cubic Mg3BeSe4 in P-43m
functional: HSE06 hybrid DFT
calculated energy band gap: 3.71 eV

cubic NbPtGa in F-43m, +1% uniaxial strain along [001]
functional: DFT-LDA
total energy per atom referenced to zero strain: 0.742 meV per atom
longitudinal stress in uniaxial tension (+) or compression (−): 1.388 GPa

tetragonal zircon BiVO4
functional: revTPSS
calculated lowest direct band-gap energy E_dir: 2.666 eV

Ni5Ge in Cmmm
functional: vdW-DF-cx+SOC
density of states N(E) averaged over approximately EF ± 0.2 eV: 1.278 states/eV per atom
largest on-site spin moment: 0.150 μB
maximum on-site orbital magnetic moment (absolute value): 0.014 μB